DFT results

## Cu2OF2 [Ibam, No. 72]
r2SCAN+U results
largest spin moment within a sphere: 0.69 μB
mean spin splitting in the top 1 eV of filled states: 0.059 eV
mean spin splitting in the bottom 1 eV of empty states: 0.007 eV
best other order less best altermagnet: 0.9 meV per magnetic atom